DFT results

1. AgMgZr in #129: GGA-PBEsol density of states within about 0.2 eV of the Fermi level 0.398 states/eV per atom
2. B2 RuTa, at 1.5 GPa: r2SCAN-L density of states within about 0.2 eV of the Fermi level 1.596 states/eV per atom, mean Fermi velocity 3.318 10⁵ m/s
3. Al2InNi4Y in #166: optB88-vdW density of states within about 0.2 eV of the Fermi level 0.582 states/eV per atom
4. AgBaGaMg in #160, uniaxial strain ∥ [0001]: +3.6%: WC density of states within about 0.2 eV of the Fermi level 0.660 states/eV per atom, mean Fermi velocity 3.667 10⁵ m/s
5. Co3Fe3Ni2 in #69, keeping the Fe3Co3Pd2 lattice: HSE density of states within about 0.2 eV of the Fermi level 0.288 states/eV per atom, spin polarisation near the Fermi level -18.12 %, largest spin moment on one atom 3.400 μB
6. CoGa4Sc2Zn in #38: GGA-PBEsol density of states within about 0.2 eV of the Fermi level 0.393 states/eV per atom
7. AlB2-type Si2Y, [1-100], [11-20] shear strain component = +2.25%: SOGGA density of states within about 0.2 eV of the Fermi level 0.576 states/eV per atom, mean Fermi velocity 6.875 10⁵ m/s
8. L12 Rh3Ti: HSE (remark: doubtful: the k-mesh, or the interpolation on it, may be too coarse) density of states within about 0.2 eV of the Fermi level 0.556 states/eV per atom
9. N2NbTa in #164: r²SCAN density of states within about 0.2 eV of the Fermi level 0.263 states/eV per atom, mean Fermi velocity 4.372 10⁵ m/s
10. CdMgSTe in #119: AM05 density of states within about 0.2 eV of the Fermi level 0.111 states/eV per atom
11. Sc2NbMo3 in R-3m: GGA-PBEsol density of states within about 0.2 eV of the Fermi level 1.259 states/eV per atom, shear modulus (Hill average) 46.33 GPa, Young's modulus (Hill average) 126.7 GPa, elastic constant C11 230.0 GPa, elastic constant C12 134.6 GPa, elastic constant C13 117.9 GPa
12. Ge7Y3 in #65: WC density of states within about 0.2 eV of the Fermi level 0.387 states/eV per atom
13. Fe6GeIn in #123, [110], [001] shear strain component = +1.5%: HSE (remark: doubtful: it relaxed to a cell whose proportions differ from the given one's by over 8%) density of states within about 0.2 eV of the Fermi level 0.412 states/eV per atom, spin polarisation near the Fermi level -49.98 %, largest spin moment on one atom 3.180 μB, energy relative to the unstrained cell 0.941 meV/atom, shear stress 1.426 GPa
14. hexagonal PdTe, [1-100], [0001] shear strain component = +3.38%: SCAN density of states within about 0.2 eV of the Fermi level 0.490 states/eV per atom, mean Fermi velocity 6.090 10⁵ m/s
15. VMnFeIn in F-43m, on the lattice of VMnFeAl: LDA density of states within about 0.2 eV of the Fermi level 0.880 states/eV per atom, mean Fermi velocity 1.818 10⁵ m/s, spin polarisation near the Fermi level -36.35 %, largest spin moment on one atom 0.438 μB
16. La3Mg3PdPt2 in #189: vdW-DF2 density of states within about 0.2 eV of the Fermi level 0.747 states/eV per atom
17. InLiPd2 in #225, keeping the ZrPd2In lattice: HSE density of states within about 0.2 eV of the Fermi level 0.363 states/eV per atom, mean Fermi velocity 9.202 10⁵ m/s
18. YSc2S3 in P-3m1, -2% uniaxial strain along [11-20]: GGA-PBEsol density of states within about 0.2 eV of the Fermi level 0.461 states/eV per atom, energy relative to the unstrained cell 2.410 meV/atom, uniaxial stress, positive in tension -2.051 GPa
19. SiSnTa3 in #65, keeping the Zr3SnSi lattice: GGA-PBEsol (remark: doubtful) density of states within about 0.2 eV of the Fermi level 0.658 states/eV per atom
20. Ag4Co in Ibam, +1.5% uniaxial strain along [100]: GGA-PBEsol density of states within about 0.2 eV of the Fermi level 0.714 states/eV per atom, spin polarisation near the Fermi level -59.31 %, largest spin moment on one atom 1.649 μB, energy relative to the unstrained cell 0.539 meV/atom, uniaxial stress, positive in tension 0.704 GPa
21. C4Hf5S in #166: r²SCAN density of states within about 0.2 eV of the Fermi level 0.403 states/eV per atom
22. IrNi3Ge2Si2 in Pm, -1.2% uniaxial strain along [001]: r²SCAN density of states within about 0.2 eV of the Fermi level 0.273 states/eV per atom, energy relative to the unstrained cell 1.077 meV/atom, uniaxial stress, positive in tension -2.150 GPa
23. AlFe3 in #225: r²SCAN density of states within about 0.2 eV of the Fermi level 0.947 states/eV per atom, mean Fermi velocity 3.031 10⁵ m/s, spin polarisation near the Fermi level -64.84 %, largest spin moment on one atom 2.667 μB [measured: ordered moment 2.14 μB (D03, for Fe, the other Fe site, not Fe1)]
24. SiSm2Zn in #123: r²SCAN (remark: doubtful) density of states within about 0.2 eV of the Fermi level 1.747 states/eV per atom
25. TeTi in #187: OFR2 density of states within about 0.2 eV of the Fermi level 0.314 states/eV per atom, mean Fermi velocity 1.991 10⁵ m/s
26. Cr2FeNi2Pt in #99: LDA density of states within about 0.2 eV of the Fermi level 1.132 states/eV per atom, spin polarisation near the Fermi level -8.45 %, largest spin moment on one atom 2.409 μB
27. AlHgZr2 in #123: BEEF-vdW density of states within about 0.2 eV of the Fermi level 0.778 states/eV per atom, mean Fermi velocity 3.750 10⁵ m/s
28. PtS4V in #10: r²SCAN density of states within about 0.2 eV of the Fermi level 0.417 states/eV per atom, spin polarisation near the Fermi level 67.31 %, largest spin moment on one atom 1.299 μB
29. 2H-NbS2 in #194, relaxed from the trigonal prismatic 2H phase: optPBE-vdW density of states within about 0.2 eV of the Fermi level 0.952 states/eV per atom, energy relative to the P63/mmc structure -4.23 meV/atom
30. antiperovskite Sc3InN in Pm-3m, +2.4% biaxial strain in the (111) plane: LAK density of states within about 0.2 eV of the Fermi level 0.511 states/eV per atom
31. Al3NiRu2 in #123, uniaxial strain ∥ [001]: -0.8%: vdW-DF2 density of states within about 0.2 eV of the Fermi level 0.547 states/eV per atom
32. Ir2HgGa in Fm-3m: HSE density of states within about 0.2 eV of the Fermi level 0.234 states/eV per atom, mean Fermi velocity 10.11 10⁵ m/s